Simulation summary

Hf4C3Sb (P6_3/mmc, no. 194) by r²SCAN+rVV10 → magnetic moment per atom 0.00 μB/atom
D019 GaTi3, (0001) slab by DFT (r2SCAN) → work function Φ 4.24 eV
Mg8In7SbSe16S4 (P3m1) by HSE06+D3 → computed bandgap energy 0.95 eV
ReWV2 (Fm-3m, no. 225), (331) slab by DFT (r2SCAN) → work function Φ 4.39 eV